Calculated properties

Compound, Case, Method, Remark, E_TS relative to neutral DB + HCl(g) [eV]
Ge dangling bond back-bonded to three Ge atoms near the Al₂O₃/Ge(001) interface, "0.6 Å into the Ge from interface 2, the lower (001) face of Ge against Al2O3, total charge 0, reaction: among the atoms of Ge• + HCl, a step that breaks O-Al, Al-Cl, O-H and Al-Cl and forms Ge-Cl, Ge-H and Al-O", r2SCAN+rVV10, "one path at one site in one model; a more direct path may be much lower; more than one step, with one saddle converged; not checked against measurements", 1.15